DFT results

Q: What does r²SCAN+rVV10 give for the ligand transfer F* + TiCl4 → Cl* + TiFCl3, which hands Cl to a top Ga atom (originally bonded to 5 F) on five-coordinate site of GaF3(01-12) (in-plane supercell area: 2.01 nm2)?
A: The zero-point energy change upon adsorption prior to reaction is 0.04 eV.

Task: estimate the r²SCAN+rVV10 result for the reaction AlCl3 → AlCl2* + Cl* on bare ruthenium(0001) (1.01 nm² periodic slab model).
Answer: QTAIM charge of the reacting Al atom at the transition state 2.24 e and QTAIM charge of the reacting Cl atom at the transition state -0.64 e

Q: What does HSE06 on r²SCAN geometries give for an In atom (bonded to 5 O; 3.93 Å from the defect) at an O vacancy holding one H (charge +1; as H on metal; the missing O was bonded to 4 In; nearest metals In at 2.0 Å, In at 2.1 Å, In at 2.2 Å, In at 2.8 Å and In at 3.7 Å) in amorphous mixed oxide of indium, gallium and zinc in the atomic proportions 4:1:1 (remark: such values missed their lab check, which had only other elements; a learned potential made the glass)?
A: The nuclear quadrupole interaction constant C_Q(¹¹⁵In) is 171 MHz.

Task: estimate the B3LYP-D4/C-PCM with no outer waters result for [Ni(C2H6NO)(H2O)4]+ (solvent: water) (octahedral, triplet, ligand bound by 1 alcohol O and 1 amine N; ligand, in any protonation state: ethanolamine).
Answer: harmonic frequency of the highest-energy normal mode 3828 cm⁻¹

Task: estimate the ωB97X-D3(BJ) result for gaseous Ru(MeCp)⁺ (singlet, cation of: (methylcyclopentadienyl)ruthenium).
Answer: shortest Ru–C bond length (central atom to ligand) 2.087 Å and longest Ru–C distance from the central atom to a ligand 2.099 Å

Q: What does LDA give for a bilayer of α-In2Se3-type In2S3 (fourfold side up) on α-In2Se3-type In2S3 (fourfold side down) midway between AbBcA BaCcB and AbBcA CbAaC stacking (site letters run upward, cations lowercase and anions uppercase, external field D/ε0 measured along the upward surface normal, nuclei fixed) (remark: not checked against measurements)?
A: The energy relative to AbBcA BaCcB stacking at 2 V/nm is 22.88 meV per unit cell.

Q: What does scalar-relativistic MP2 give for a pair of neutral He and Zr atoms in vacuum (zero of energy at infinitely separated atoms, lowest electronic state obtained) (remark: not checked against measurements)?
A: The interatomic potential at 0.7 Å is 75.43 eV, the interatomic potential at 0.8 Å is 48.16 eV, the interatomic potential at 0.9 Å is 31.58 eV, the interatomic potential at 1 Å is 20.88 eV, the interatomic potential at 1.1 Å is 13.75 eV and the interatomic potential at 1.2 Å is 8.968 eV.

Task: estimate the PBEsol result for wurtzite Ga0.75Sc0.25N with Y on 16.7% of the cation sites (stress-free, one quasi-random Ga28Sc12Y8N48 cell, single domain) (remark: not checked against measurements).
Answer: elastic constant C11 235 GPa, elastic constant C12 133 GPa, elastic constant C13 118 GPa, elastic constant C33 175 GPa and elastic constant C44 68 GPa

Q: What does rev-vdW-DF2 give for Ru(EtCp)2 adsorbed on bare TiN(100) (intact molecule, surface coverage 0.86 nm^-2) (remark: the same calculation in r2SCAN+rVV10 missed its lab check)?
A: The binding energy to the surface (negative if bound) is -0.85 eV.

Task: estimate the HSE06-D3(BJ)//r²SCAN+rVV10 result for the reaction Al* + 3 F* + 2 Hhfac(g) → Al vacancy + AlF(hfac)2(g) + 2 HF(g) at a top Al atom (originally bonded to 3 F and 3 O) on fluorinated α-Al2O3(0001) with 10.2 F/nm² (1.37 nm² cell of a rebuilt version of the surface) (remark: r2SCAN+rVV10 missed its lab check on which materials etch; the starting site has a lower form; the surface has many rebuilt forms, and lower ones may exist).
Answer: energy of the overall reaction per atom removed 3.50 eV

Task: estimate the HSE06-D3(BJ)//r²SCAN+rVV10 result for the etch step (*N)2(*NH)SiF + HF(g) + H2O(g) → (*N)(*NH)SiF2 + *NH + H2O(g) (HF breaking the Si-N back bond (to *N), with H2O as the proton's relay) on a-Si3N4 surface at coverages of 4.3 nm⁻² for NH2 and 4.3 nm⁻² for NH (cleavage of the 1.78 Å bond of the Si initially coordinated by F at 1.61 Å and N at 1.70, 1.78 and 1.82 Å, cell area 1.16 nm²) (remark: r2SCAN+rVV10 missed its lab check on barriers; a lower path may exist; its edge-sharing tetrahedra may be unusually reactive; one patch of a glass that a learned potential made; one site of one small amorphous model; the surface is metastable, as it has a lower form).
Answer: E_a (from the adsorbed state) 1.64 eV, ΔE‡ measured from the separated reactants 0.34 eV and E_a,rev (from adsorbed products) 2.10 eV

Task: estimate the PBEsol result for diffusion of Si-site Bi via Si vacancies in diamond cubic silicon (path: the lowest for long-range travel, charge -1) (remark: a change of spin could lower the barrier; the same calculation in r2SCAN missed its lab check).
Answer: lowest principal component of the activation elastic dipole tensor, transition state minus the orientation average of the ground state (positive if the crystal expands) -12.0 eV, middle principal value of the elastic dipole difference between the transition state and the orientational average of the ground state, positive for expansion -7.2 eV and largest eigenvalue of ΔP_ij = P_ij(saddle) − ⟨P_ij(ground state)⟩ averaged over orientations (positive for lattice expansion) 0.9 eV

Task: estimate the transition-state theory on r²SCAN+rVV10 result for iodoethane adsorbed on amorphous SiO2 with a methylated surface, used as a model of SiOCH, having 2.8 Si-CH3 and 1.4 OH per square nanometer (in-plane cell area 1.45 nm², pressure of the gas 10 Pa) (remark: not checked against measurements; one patch of a glass that a learned potential made; the slab may have a lower form).
Answer: log10 of the fractional coverage of physisorbed or chemisorbed intact molecules in equilibrium with the gas at 250 °C, not counting reactions -8.1

Q: What does ωB97M-V//ωB97X-D3(BJ) give for gaseous CF2I (name: difluoroiodomethyl radical)?
A: The I 5p contribution to the orbital occupied by the extra electron at the optimized anion geometry is 81 %, the C 2p contribution to the orbital occupied by the extra electron at the optimized anion geometry is 10 %, the C 2s contribution to the orbital occupied by the extra electron at the optimized anion geometry is 4 %, the F 2p contribution to the orbital occupied by the extra electron at the optimized anion geometry is 4 % and the root-mean-square orbital radius r_rms of the excess electron (relaxed anion) is 1.9 Å.

Task: estimate the LAK on r²SCAN geometries result for an O vacancy holding one H (charge 0; as H on metal; the missing O was bonded to 2 In and 1 Ga; nearest metals Ga at 1.8 Å, In at 2.3 Å, In at 2.6 Å, In at 3.7 Å and In at 3.7 Å) in amorphous In-Ga-O with In:Ga = 1:1 (remark: not checked against measurements; a learned potential made the glass; it may ionize in a larger cell; this form is never the stable one in HSE06).
Answer: overall ESR hyperfine broadening from In, Ga and H nuclei (standard deviation σ) 794.4 mT, standard deviation of the full EPR spectrum due to In, Ga and H hyperfine splittings excluding the largest-contributing nucleus 20.3 mT and normalized participation ratio of the spin density (~180-atom cell) 0.026

Task: estimate the optB88-vdW//rev-vdW-DF2 result for the reaction N2H4* → NH2NH* + H* on Mo(110) precovered with 1.7 (Cp) per nm² (1.75 nm² cell) (remark: not checked against measurements).
Answer: reaction energy at infinite separation of the adsorbed species -1.29 eV

Q: What does PBE0-D3(BJ) give for the gas-phase reaction Rh(thd)(CO)2 + NH3 → Rh(NH2)(CO)2 + Hthd (thd: 2,2,6,6-tetramethyl-3,5-heptanedionato) (remark: not checked against measurements)?
A: The enthalpy change of the reaction at 298 K is 145.6 kJ/mol and the molar reaction entropy Δ_rS_m at 298 K and 1 bar is 57 J/(mol K).

Q: What does G₀W₀@r²SCAN + r²SCAN+rVV10 relaxation energies give for the point defect Pd(Mo) in 2H-molybdenum disulfide (space group P63/mmc) (remark: less sure for a partly filled d or f shell; a lower state may be missing; not converged with the cell's size; not checked against measurements)?
A: The charge-state transition level (-1/0) referenced to the VBM is 0.60 eV.

Task: estimate the optB88-vdW//rev-vdW-DF2 result for Al(acac)Cl2 adspecies on the (111) surface of Al/Sc-terminated Al3Sc (acac: acetylacetonate) (remark: the same calculation in rev-vdW-DF2 missed its lab check).
Answer: ΔE_ads (negative for stable adsorption) -2.04 eV and ΔE_f (vs. Al(s), CH4(g), H2O(g), HCl(g), H2(g)) -1.37 eV

Q: What does r2SCAN give for interfacial Zn in the Cu(111)/Ti-TiN(111) coincidence interface (Ti-terminated TiN) (A = 0.66 nm² per solute, coincidence lattice of 4:3 surface meshes, azimuthal rotation 30°, TiN strained by -2.4% and -2.4%) (remark: not checked against measurements; an idealized interface, with no sites tried inside the TiN; the conductor would break within itself first)?
A: The free-surface segregation energy in copper, solute on the Cu fracture surface, referenced to a bulk substitutional site (negative if bound) is -0.25 eV.

Task: estimate the r²SCAN ΔSCF on r²SCAN+rVV10 geometries result for a surface Zn atom (bonded to 3 O, and to Br of the adsorbate; 1.4 Å below the adsorbate-free surface's top heavy atom; one of 2 alike) beside reacted HBr (split into Br (on Zn) and H (on O)) on hydroxylated wz-ZnO(0001) (5.6 μ-OH nm⁻²) (coverage = 0.92/nm2) (remark: its lab check passed, but had no case like this; the slab has an unscreened polarization field; the slab's own field lowers the top's lines by roughly 0.2 eV against the substrate's; its calibration, in a metal, may not carry over; other products may be lower).
Answer: Zn 2p3/2 core-electron binding energy (CEBE) from the adsorbate-free substrate's vacuum level on a scale anchored to one measured line 1024.57 eV

Task: estimate the r²SCAN with semicore states result for an In atom (bonded to 6 O at 2.08 to 2.54 Å) in a-InGaZnO4 at a low density of 4.75 g/cm³ (pristine, quenched model 4) (remark: such values missed their lab check, which had only other elements; a learned potential made the glass).
Answer: nuclear quadrupole interaction constant C_Q(¹¹⁵In) -164 MHz

Q: What does r2SCAN give for an O vacancy with added N near the interface of orthorhombic Hf0.5Zr0.5O2(100) on amorphous SiO2 (at a depth of 0.3 Å in orthorhombic Hf0.5Zr0.5O2, measured from interface 1) (remark: one site in one model; includes a wider rearrangement of the stack; the same calculation in HSE06 missed its lab check)?
A: The defect charge transition energy (+3/0) above the valence band edge of orthorhombic Hf0.5Zr0.5O2 is 1.38 eV and the defect charge transition energy (+3/-1) above the valence band edge of orthorhombic Hf0.5Zr0.5O2 is 1.39 eV.

Q: What does r²SCAN-D4//ωB97X-D3(BJ) give for the gas-phase dissociative ionization e⁻ + MoO2MeCl → MoO2Cl⁺ + CH3 + 2 e⁻ (remark: not checked against measurements)?
A: The reaction threshold energy from thermochemistry at 0 K is 12.13 eV.